DFT results

## HfZrN2 (space group C2/m)
r²SCAN results
lattice parameter a: 10.65 Å
b lattice parameter: 3.210 Å
lattice constant c: 5.600 Å
crystal density: 10.49 g/cm3
average distance from each atom to its closest neighbor: 2.253 Å
β (conventional cell): 100.2 degrees

## CSiTi₂ (space group No. 166)
PET-MAD-S 1.6 (machine-learned potential) results
formation enthalpy: -0.8 eV/atom

## GeO₈Si₃ (space group No. 143), under uniaxial strain of +1.6% in the [0001] direction, other dimensions fixed
LAK results
calculated E_g^dir: 5.217 eV

## HgCd3S2Se2 (space group P3m1), +3% biaxial strain in the (0001) plane
SevenNet-l3i5+D3(BJ) (machine-learned potential) results
strain energy: 11.51 meV atom⁻¹
average in-plane stress (tensile positive): 2.232 GPa

## Se₃TeV₂, 2D form, +2.4% equibiaxial in-plane strain
PBEsol results
largest on-site spin moment: 0.947 μB
strain energy: 9.819 meV atom⁻¹
mean normal membrane stress (tension positive): 2.026 N/m

## Cu₃S₂Se (space group No. 187)
PBEsol results
DOS within ~0.4 eV of E_F: 0.306 states/eV per atom

## MoS₃SeW, 2D form
PBE results
remark: doubtful
CBM depth below vacuum: 4.2 eV

## Ge6SSe2Te3 (space group C2/m), at 1.5 GPa
PBEsol results
volume per atom: 22 Å^3/atom

## natroxalate (CNaO₂), -0.5% [010] uniaxial strain
PBEsol results
strain energy: 0.083 meV atom⁻¹
σ_uniaxial (tensile > 0): -0.390 GPa

## rhombohedral BiFeO3 (space group R3c)
HSE06 results
calculated E_g^dir: 3.365 eV
largest on-site spin moment: 4.127 μB
observed: ordered moment = 3.7 μB (perovskite, for Fe, neutron diffraction)

## SeZn, biaxially strained by -1% in the (001) plane
GW (G₀W₀@PBEsol) results
calculated E_g^dir: 2.075 eV
observed: unstrained SeZn (zincblende, F-43m): band gap = 2.67 eV

## AgC₂KMo₂ (space group No. 187)
SevenNet-l3i5 (machine-learned potential) results
remark: without LO-TO splitting
highest optical phonon frequency at Γ: 601 cm^-1